r2SCAN+SOC run on W in Pm-3n, cadmium at a substitutional site (14-fold site), 1/32 substitution finished: electronic density of states near the Fermi level (within about 0.4 eV) = 0.392 states/eV per atom
HSE06 run on In2Ga4PAs5 in P3m1, neutral As-on-Ga antisite (site 3 of 4), 36-atom cell, from the pure elements (remark: doubtful: it includes the strain energy of another functional's geometry) finished: formation energy = 2.34 eV
PBEsol run on Mo2Sn2Se5S3 in Pm finished: calculated band gap = 0.00 eV
HSE06 run on Mn2Rh3Ge in Cmmm, (010) surface, 12.8 Å film finished: calculated band gap = 0.00 eV
HSE06 run on LaScO3 in R3c (remark: doubtful: the cell and its end members may not have kept one structure) finished: mixing energy relative to La2O3 and Sc2O3 in the R-3c structure = -66.08 meV per atom
optPBE-vdW run on Zr4IrPt in P4/mcc, neutral Ir vacancy, 24-atom cell (remark: doubtful: the average over energy may be far from the value at the Fermi level itself, and can even change the other way) finished: electronic density of states near the Fermi level (within about 0.4 eV) = 1.255 states/eV per atom
BEEF-vdW run on Zr3PdNiCuAl3 in P-6 finished: heat of formation = -0.59 eV atom⁻¹
r2SCAN run on (010) BaPd2Ga surface in Pmmn, thickness t = 13.9 Å finished: electronic density of states near the Fermi level (within about 0.2 eV) = 0.445 states/eV per atom
PBEsol run on NiFe, film, in (110) orientation,, t_film ≈ 10 Å, surface ∥ parent {110}_cubic finished: a = 4.317 Å, b-axis length = 4.317 Å, average nearest-neighbor distance ⟨dNN⟩ = 2.405 Å, thickness d from the bottommost to the topmost atom = 8.508 Å
PBEsol run on K2AgVSe4 in Fddd, (100) surface, 5.9 Å film finished: ionization potential = 3.93 eV
MS-B86bl run on La6SnP2Se3 in P-1 finished: electronic density of states near the Fermi level (within about 0.4 eV) = 0.367 states/eV per atom
PBEsol run on (100) HfZrAs2S2 surface in Imm2, thickness t = 7.1 Å finished: electronic density of states near the Fermi level (within about 0.2 eV) = 0.240 states/eV per atom
PBEsol+DMFT run on beta-GaS in P63/mmc, Pd substituting for Ga, 1 in 16 finished: largest paramagnetic-state d-shell local moment at long times = 0.105 Bohr magnetons, max. d-shell μ_inst = 0.752 Bohr magnetons
MS-PBEl run on (110) ZrRuIn surface in Cmcm, thickness t = 8.1 Å (remark: doubtful: it includes the strain energy of another functional's geometry) finished: surface energy γ = 1.71 J/m2
MACE-MPA-0+D3(BJ) (machine-learned potential) run on Ti4FeRu3Al8 in P-43m finished: bulk modulus B = 182 GPa
r2SCAN run on Ba2As in Fm-3m finished: a = 7.848 Å
PBEsol run on Fr2HCl in R-3m finished: heat of formation = -1.01 eV atom⁻¹
TM run on KCrO2 in P63/mmc, neutral Cr vacancy, 32-atom cell (remark: not the ground state) finished: total spin moment per cell = 18 Bohr magnetons, maximum site-projected spin moment = 2.776 Bohr magnetons
optB88-vdW run on (001) SrN surface in C2/m, thickness t = 6.6 Å finished: workfunction = 1.92 eV
PBEsol+D3(BJ) run on Cs2TeCl4Br2 in I4/mmm finished: hole effective mass (harmonic mean over directions) = 1.749 m_0
LAK run on Al4AsPSb2 in P2/m finished: electronic density of states near the Fermi level (within about 0.4 eV) = 0.320 states/eV per atom
r2SCAN+rVV10 run on YFeC in P42/mmc, neutral C vacancy, 24-atom cell finished: electronic density of states near the Fermi level (within about 0.4 eV) = 0.559 states/eV per atom, spin polarisation near the Fermi level = -43.45 %, total spin moment per cell = 14.51 Bohr magnetons, maximum site-projected spin moment = 2.751 Bohr magnetons
r2SCAN+SOC run on (10-10) Hf6Si2P surface in P-62m, thickness t = 18.6 Å (remark: doubtful: it includes the strain energy of another functional's geometry) finished: surface energy γ = 2.32 J/m2
PBEsol run on Hf5Sn3 in P6_3/mcm, neutral interstitial tin, 32-atom supercell, Hf-rich conditions (remark: doubtful) finished: formation energy = 0.84 eV